When Ag5 Sr1 [F-43m] (at 2 GPa) is calculated with LDA (remark: without LO-TO splitting), the ω<sub>max</sub>(Γ) is 274 cm^-1.
We ran PET-MAD-S 1.6 (machine-learned potential) on Al1 Ga1 Sc1 [Pmma] (remark: without LO-TO splitting) and found that its ω<sub>max</sub>(Γ) is 419 cm^-1.